According to TASK on r2SCAN+rVV10 geometries, the Mo/o-Hf0.5Zr0.5O2/Mo stack in short circuit ((001)-oriented Pca2_1 film, (110)-oriented metal) (8 cation planes thick, ordered alloy, bcc Mo strained to fit the film, abrupt single-domain model, polarization counted from cubic fluorite, with Zr in place of all the outermost cations at its top interface, polarized away from the top interface) (remark: not checked against measurements) has an n-type Schottky barrier shift at the top interface with respect to the stoichiometric case of 0.25 eV. At the TASK on r2SCAN+rVV10 geometries level, a RuAl/Hf0.5Zr0.5O2/RuAl capacitor (polar Pca2_1 (001) film, (110) electrodes, short-circuited) (8 cation planes thick, ordered alloy, CsCl-type RuAl strained to fit the film, abrupt single-domain model, polarization counted from cubic fluorite, with 1 O added for each outermost cation at its top interface, polarized away from the top interface) (remark: not checked against measurements; an electrode reconstructed) shows an n-type Schottky barrier shift at the top interface with respect to the stoichiometric case of 0.10 eV.